DFT results

According to r²SCAN, HgCdSe2 in P4/nmm ((2,2) superlattice) has a crystallographic density Dx of 8.315 g/cm3, an average nearest-neighbor distance of 2.836 Å, a unit cell dimension a of 4.010 Å, a c of 11.70 Å, an average distance from Cd to its 6 nearest neighbors of 2.843 Å and an average distance from Hg to its 6 nearest neighbors of 2.888 Å.
According to r²SCAN, Cu10AlIn in P-62m (2 + 2 superlattice) has a crystallographic density Dx of 8.617 g/cm3, an average nearest-neighbor distance of 2.559 Å, a unit cell dimension a of 4.516 Å, a c of 16.96 Å, an average distance from Al to its 12 nearest neighbors of 2.588 Å and an average distance from In to its 12 nearest neighbors of 2.650 Å.
At the PBEsol level, Cr4AsP in P4/mmm ((1,1) superlattice) (remark: not the ground state) shows a crystallographic density Dx of 6.284 g/cm3, an average nearest-neighbor distance of 2.348 Å, a unit cell dimension a of 3.872 Å, a c of 5.534 Å, an average distance from P to its 8 nearest neighbors of 2.332 Å and an average distance from As to its 8 nearest neighbors of 2.429 Å.
At the PBEsol level, Cu3TiHf in P2_1/m ((2,2) superlattice) shows a crystallographic density Dx of 9.600 g/cm3, an average nearest-neighbor distance of 2.584 Å, a unit cell dimension a of 6.358 Å, a lattice constant b of 3.205 Å, a c of 14.16 Å and an angle between the a and c axes of the conventional cell of 90.18 °.
At the r²SCAN level, AlRe2V2W in Pm ((2,2) superlattice) shows a crystallographic density Dx of 12.81 g/cm3, an average nearest-neighbor distance of 2.603 Å, a unit cell dimension a of 4.977 Å, a lattice constant b of 5.038 Å, a c of 7.083 Å and an angle between the a and c axes of the conventional cell of 90.08 °.
At the HSE06 level, InScK2O4 in P-3m1 ((1,1) superlattice) shows a crystallographic density Dx of 4.432 g/cm3, an average nearest-neighbor distance of 2.316 Å, a unit cell dimension a of 3.263 Å, a c of 12.27 Å, an average distance from In to its 6 nearest neighbors of 2.206 Å and an average distance from Sc to its 6 nearest neighbors of 2.168 Å.
At the r²SCAN level, Ti2ON in P-62m ((1,1) superlattice) shows a crystallographic density Dx of 5.004 g/cm3, an average nearest-neighbor distance of 2.005 Å, a unit cell dimension a of 5.046 Å, a c of 5.677 Å, an average distance from O to its 5 nearest neighbors of 2.118 Å and an average distance from N to its 5 nearest neighbors of 2.043 Å.
According to r²SCAN, Hf3Zr3GeBi2 in P3 ((2,2) superlattice) has a crystallographic density Dx of 10.71 g/cm3, an average nearest-neighbor distance of 2.834 Å, a unit cell dimension a of 7.724 Å, a c of 7.804 Å, an average distance from Zr to its 8 nearest neighbors of 3.073 Å and an average distance from Hf to its 8 nearest neighbors of 3.051 Å.